Computed values

With vdW-DF-cx, we obtain for K2NaLiPbO4 (Cm) (remark: doubtful: it includes the strain energy of another functional's geometry) a ΔH_mix relative to K2Li2PbO4 (C2/m) and K2Na2PbO4 (C2/m) of 58.10 meV per atom.